Calculated properties

[DFT (r2SCAN)] ThBC (space group Cmcm): formation energy per atom = -0.53 eV atom⁻¹
[DFT (r2SCAN)] wolframite-type NiMoO4: formation energy per atom = -1.85 eV atom⁻¹; vs experiment: NiMoO4 (C2/m): formation enthalpy = -251.3 kcal/mol (298 K)
[DFT (r2SCAN)] GaAlO3 (space group R-3): formation energy per atom = -2.69 eV atom⁻¹
[DFT (r2SCAN)] Hf3HF11 (space group P1): formation energy per atom = -3.73 eV atom⁻¹
[DFT-PBE] YNi2B2 (space group I4/mmm): formation energy per atom = -0.45 eV atom⁻¹
[DFT (r2SCAN)] LiTiIr2 (space group Cmcm): formation energy per atom = -0.67 eV atom⁻¹
[r2SCAN+rVV10] Ca3NH (space group P3m1): formation energy per atom = -0.71 eV atom⁻¹
[DFT (r2SCAN)] LiTcN2 (space group P63/mmc): formation energy per atom = -0.58 eV atom⁻¹
[DFT (r2SCAN)] MoB2 (space group P63/mmc): formation energy per atom = -0.34 eV atom⁻¹; vs experiment: MoB2 (phase not stated): formation enthalpy = -0.332 eV/atom (298 K)
[DFT (r2SCAN)] 2H-WSeS: formation energy per atom = -0.75 eV atom⁻¹
[optB86b-vdW] LiAg (space group I41/amd): formation energy per atom = -0.20 eV atom⁻¹
[r2SCAN+rVV10] Tl2HgGeS4 (space group I-42m): formation energy per atom = -0.43 eV atom⁻¹